| crystal | symmetry | theory | result |
|---|---|---|---|
| Ni(NH3)2Br2 | C2/m, #12 | HSE06 | max. abs. magnetic moment per Ni atom (within atomic spheres) 1.63 Bohr magnetons |
| Ag4MgPd3O8 | C2/m, #12 | HSE06 | max. abs. magnetic moment per Pd atom (within atomic spheres) 0.57 Bohr magnetons |
| TlCrBrCl2 | P4/mmm | HSE06 | max. abs. magnetic moment per Cr atom (within atomic spheres) 3.49 Bohr magnetons |
| MnCrV4O12 | P1 | HSE06 | max. abs. magnetic moment per Mn atom (within atomic spheres) 4.06 Bohr magnetons; max. abs. magnetic moment per Cr atom (within atomic spheres) 2.45 Bohr magnetons; max. abs. magnetic moment per V atom (within atomic spheres) 0.72 Bohr magnetons |
| LaFe2Br8 | Cm, #8 | HSE06 | max. abs. magnetic moment per Fe atom (within atomic spheres) 3.89 Bohr magnetons; max. abs. magnetic moment per Br atom (within atomic spheres) 0.19 Bohr magnetons |
| LiCr2TaO6 | R3, #146 | HSE06 | max. abs. magnetic moment per Cr atom (within atomic spheres) 2.45 Bohr magnetons |
| MnSb2O6Se | C2/c, #15 | HSE06 | max. abs. magnetic moment per Mn atom (within atomic spheres) 4.12 Bohr magnetons |
| Cs2ZnFe3F12 | C2/m, #12 | HSE06 | max. abs. magnetic moment per Fe atom (within atomic spheres) 4.10 Bohr magnetons; max. abs. magnetic moment per F atom (within atomic spheres) 0.12 Bohr magnetons |